Calculated properties

RuSi [Pm-3m], free-standing 3.06 nm thick (100) film, thickness 21 atomic layers, two Si-terminated surfaces, T = 300 K, I ∥ [010]
functional: PBEsol on rescaled r2SCAN geometries
remark: not checked against measurements
G_ball/W (ΔE_F = -0.2 eV): 21.3 G₀/nm
G_ball/W (ΔE_F = -0.1 eV): 20.6 G₀/nm
G_ball/W (ΔE_F = +0.1 eV): 18.5 G₀/nm
G_ball/W (ΔE_F = +0.2 eV): 17.9 G₀/nm

Al3Pd2 [P-3m1], free-standing 0.21 nm thick (11-20) film, 1 atom thick, at 300 K, current in the [1-100] direction
functional: DFT (r2SCAN)
remark: not checked against measurements
G_ball/W: 2.83 G₀/nm
area-specific ballistic conductance G_bal/A: 1.04 ×10¹⁵ S/m²
(G_bal/A)/(G_bal/A)_bulk: 1.90
σ/σ_bulk (same constant τ): 1.38

NbP [I4_1md], free-standing 1.09 nm thick (112) film, asymmetric slab of 10 atomic layers, ordered F adlayer of 3.4 atoms/nm² on the Nb-terminated top surface, T = 300 K, transport along [1-10]
functional: PBEsol + non-self-consistent spin-orbit coupling on rescaled r2SCAN geometries
remark: not checked against measurements; functionals differ widely on its moments
G_ball/W: 3.21 G₀/nm
area-specific ballistic conductance G_bal/A: 0.229 ×10¹⁵ S/m²
(G_bal/A)/(G_bal/A)_bulk: 3.55
σ/σ_bulk (same constant τ): 1.62
ballistic conductance normalised by that of the bare film for the same transport direction: 0.870

Pt2Al3 [P-3m1], free-standing 0.21 nm thick (01-12) film, 3 atomic layers, 300 K, current along [01-1-1]
functional: DFT (r2SCAN)
remark: not checked against measurements
G_ball/W (ΔE_F = -0.2 eV): 0.503 G₀/nm
G_ball/W (ΔE_F = -0.1 eV): 0.594 G₀/nm
G_ball/W (ΔE_F = +0.1 eV): 1.01 G₀/nm
G_ball/W (ΔE_F = +0.2 eV): 1.36 G₀/nm